compound, symmetry, case, functional, mean NN distance [Å], distance between the top and bottom atomic planes of the slab [Å], closest atom–atom distance [Å]
(110)-oriented cubic Rb2NaRuF6 surface, Fm-3m, 12.0 Å thick film, r2SCAN, 2.192, 11.55, 1.938